Computed values

crystal; space group; method; magnetic moment [μB/atom]
Sr2FeAlO6; Fm-3m; r²SCAN+U; 0.00
K2PbO2F2; I4/mmm; DFT-r2SCAN; 0.00